Simulation summary

r²SCAN+D4 gives alpha-Sr3(PO4)2 (R-3m) a theoretical lowest direct bandgap of 6.65 eV.